strontium disilicide (SrSi2) [Pnma, no. 62] was studied in DFT (PBEsol), where its cell length a equals 8.455 Å, its b-axis lattice constant equals 6.401 Å and its c-axis length equals 10.92 Å.